Calculated properties

r2SCAN with semicore states gives a Ga atom (bonded to 4 O at 1.79 to 1.91 Å) in amorphous InGaO_x (In/Ga = 1/2) (defect-free, quenched sample 2) (remark: such values missed their lab check; a learned potential made the glass; the sign means little, as η is near 1) a ⁷¹Ga quadrupole coupling constant (C_Q) of -19.8 MHz.